Simulation summary

Compound  Space group  Case  Method  Remark  Result  experiment
Ca1 Mg2 O7 Ti2  Imm2, no. 44  neutral V_O defect (site 4 of 4), pure-element reservoirs, 24-atom supercell  r2SCAN  -  defect formation energy 5.94 eV  -
Au1 Ba2 Mg1(112̄0) surface  R3m, no. 160  d_slab = 4.7 Å  HISS  doubtful  DOS within ~0.2 eV of EF 0.773 states/eV per atom  -
Cs2 F5 Na1 Nb1 O1  I4mm, no. 107  vanadium atom occupying a Nb lattice site, 1 of 4 replaced  HSE12s  -  maximum local spin moment 0.850 μ_B  -
Cu3 Pd1 Pt2(110) surface  P4/mmm, no. 123  d_slab = 7.7 Å  PBEsol  -  specific surface energy 2.01 J/m2  -
Br6 Cr1 Cs2 K1  Fm3̄m, no. 225  neutral V_Cs defect, pure-element reservoirs, 30-atom supercell  PBEsol  -  defect formation energy 4.43 eV  -
L11 PtCu  R-3m  Li substituting for Cu, 1 in 16  TASK  -  DOS within ~0.4 eV of EF 0.422 states/eV per atom  -
HfTi2N2  Immm  (100) surface, 4.6 Å film  r2SCAN  -  DOS within ~0.2 eV of EF 0.730 states/eV per atom  -
Ga3 Rh1 Y2  -  (10-10) film, ca. 14 Å thick, in the ordered crystal's own setting, outermost Ga sites occupied by Pb  HSE06  -  DOS within ~0.2 eV of EF 0.308 states/eV per atom  -
Au1 Ni3 Sb8(0001) surface  R3̄, no. 148  d_slab = 7.3 Å  r2SCAN  -  WF 4.64 eV  -
NbMoCr4  F-43m  neutral Cr vacancy, 24-atom cell  HSE06  -  DOS within ~0.4 eV of EF 0.706 states/eV per atom  -
Ga1 Rh1 Zn2  P6₃/mmc, no. 194  -  r2SCAN  -  DOS within ~0.4 eV of EF 0.432 states/eV per atom  -
C5 Nb1 Ta2 V2(110) surface  I4/mmm, no. 139  d_slab = 4.3 Å  PBEsol  -  WF 3.60 eV  -
Ag7 Al5 Y1  C2, no. 5  Ge_Al defect (next to 6 Ag and 4 Al), 1 of 10 replaced  SevenNet-0 (machine-learned potential)  -  substitution energy E_sub 0.45 eV  -
Ir1 Sc1 Y1  P6̄2m, no. 189  -  vdW-DF-C09  doubtful: it includes the strain energy of another functional's geometry  E_form -0.76 eV per atom  -
MgLaGa2Al  I-4m2  neutral Al-on-Mg antisite, 25-atom cell  PBEsol  -  DOS within ~0.4 eV of EF 0.443 states/eV per atom  -
Au5 Cr3  Cmmm, no. 65  Mo_Cr defect (next to 8 Au and 4 Cr), 1 of 12 replaced  r2SCAN  not the ground state; doubtful  substitution energy E_sub 0.64 eV  -
Li2ZrF6  P-31m  (11-20) surface, 10.0 Å film  r2SCAN  -  theoretical smallest valence-to-conduction band gap at the same k-point 6.525 eV  -
As2 Cs2 Ga2 O1  -  (110) film, ca. 8 Å thick, in the ordered crystal's own setting, outermost Cs sites occupied by K  HSE06  -  theoretical smallest valence-to-conduction band gap at the same k-point 2.013 eV  -
tin(II) monofluorophosphate  P2₁/c, no. 14  sheet, number of layers: 2  r²SCAN+rVV10  -  theoretical bandgap 3.98 eV  -
RbMo3Se3  P63/m  -  r²SCAN+D3(BJ)-ATM  -  atomic volume 23.9 Å3/atom  -
Au3 Pd1 Sn6(112̄0) surface  P3m1, no. 156  d_slab = 4.5 Å  HSE06  doubtful: it includes the strain energy of another functional's geometry  specific surface energy 0.60 J/m2  -
S4 Ti1 Zr1  C2/m, no. 12  Br_S defect (next to 2 Ti and 1 Zr), 1 of 24 replaced  DD-PBE0  -  theoretical largest gap near EF 0.806 eV; theoretical HOMO-LUMO gap 0.000 eV  -
NiCu6Al  P4/mmm  -  r²SCAN+rVV10+SOC  -  DOS within ~0.4 eV of EF 0.366 states/eV per atom  -
VNbO4  C2/c  neutral V vacancy, 24-atom cell  LAK  -  net spin magnetisation per cell 3 μ_B; maximum local spin moment 0.978 μ_B  -
Mo1 Nb1 Se8 W2  Cm, no. 8  neutral V_W defect (site 1 of 2), pure-element reservoirs, 24-atom supercell  rVV10  -  defect formation energy 2.95 eV  -
Al6 Cu2 Ir1 Ru3  P4mm, no. 99  neutral V_Ru defect (site 3 of 3), pure-element reservoirs, 48-atom supercell  PBEsol  -  defect formation energy 1.55 eV  -
NbMn2S6  C2/m  sheet, 2 layers  HSE06+D3(BJ)  -  WF 5.44 eV  -
L21 HfPd₂Al(110) surface  -  d_slab = 9.0 Å  MGGAC  -  theoretical bandgap 0.00 eV  bulk HfPd2Al (L2_1, Fm-3m): band gap 0 eV (a metal, no gap)
Al1 Cd1 S1 Sb1(112̄0) surface  R3m, no. 160  d_slab = 4.3 Å  PBEsol  -  theoretical smallest valence-to-conduction band gap at the same k-point 2.265 eV  -
KTaO3  R-3  (10-11) surface, 13.6 Å film  PBEsol  -  valence band maximum below the vacuum level 5.99 eV  -
Cd1 Cl6 Ir1 Rb1  P312, no. 149  -  MACE-MPA-0+D3(BJ) (machine-learned potential)  without LO-TO splitting  maximum zone-center phonon frequency (no LO-TO splitting) 320 cm^-1  -
NaAg3ZrSe3S  R3m  -  Hartree-Fock  -  atomic volume 34.3 Å3/atom  -